DFT results

compound; symmetry; lab value; method; result
NiSnF6; R-3; -; GGA-PBE; "density ρ 4.31 g/cc; decomposition energy (negative if stable) -64 meV/atom; cohesion energy 4.04 eV atom⁻¹"
CdPtCl4; P-42c; -; r²SCAN; "density ρ 4.69 g/cc; decomposition energy (negative if stable) 67 meV/atom; cohesion energy 2.90 eV atom⁻¹"
Hf9Fe2Ni6; P-31m; -; r²SCAN; "density ρ 12.33 g/cc; decomposition energy (negative if stable) 138 meV/atom; cohesion energy 5.82 eV atom⁻¹; DOS(E_F) 0.65 per eV per atom"
P2ICl7; P21; -; r2SCAN+D4; "density ρ 2.41 g/cc; decomposition energy (negative if stable) 85 meV/atom"
YHBr2; P6_3/mmc; -; r2SCAN+rVV10; "density ρ 4.69 g/cc; decomposition energy (negative if stable) -60 meV/atom; cohesion energy 4.17 eV atom⁻¹"
CrB4; P4_2/mnm; CrB4 (Pnnm): density = 4.25 g/cm³ (theoretical density); r²SCAN; "density ρ 4.56 g/cc; decomposition energy (negative if stable) 462 meV/atom; cohesion energy 5.46 eV atom⁻¹; DOS(E_F) 0.27 per eV per atom"
Mg3NiO4; I4/mmm; -; r2SCAN+U; "density ρ 4.39 g/cc; decomposition energy (negative if stable) -4 meV/atom"
Ca6PtSn3; Immm; -; r²SCAN; "density ρ 4.43 g/cc; cohesion energy 3.50 eV atom⁻¹"